Calculated properties

We ran r2SCAN+rVV10 on BaAu2Sb2 (P21/m) and found that its formation energy is -0.7 eV/atom.
When C4H6ClN3Zn (P21/c) is calculated with r2SCAN+rVV10, the conduction-band mass along the layers is 3.7 m_0, the electron effective mass m_n* (density of states) is 4.0 m_0, the effective density of states for electrons at T = 300 K is 2e+20 cm^-3, the energy separation to the next conduction band is 0.00 eV, the effective hole mass is 13 m_0 and the hole effective mass parallel to the layers is 9.2 m_0.